With PBE+U+D3(BJ)-ATM, we obtain for ScCu2AlO4 [P-3m1] a theoretical energy gap of 2.39 eV.
Calculations on orthorhombic TiHfN [Cmmm] (-0.5% uniaxial strain along [100]) with r²SCAN yield a theoretical energy gap of 0.00 eV.
With LDA, we obtain for monoclinic Si₂CGe [Cm] a theoretical energy gap of 0.00 eV.
Calculations on tetragonal Mg₅Se₄Te [I4̄m2] with HSE06 yield a theoretical energy gap of 2.73 eV.